Simulation summary

Er on Te's site in alpha-TeO2 in P41212 was studied in DD-RSH-CAM, where its d$_{min}$(Er–O), q = +3 equals 2.20 Å, its distance of the Er atom from the lattice site, charge +3 equals 1.09 Å, its d$_{min}$(Er–O), q = +2 equals 2.23 Å, its distance of the Er atom from the lattice site, charge +2 equals 0.93 Å, its d$_{min}$(Er–O), q = -1 equals 2.15 Å and its distance of the Er atom from the lattice site, charge -1 equals 0.37 Å.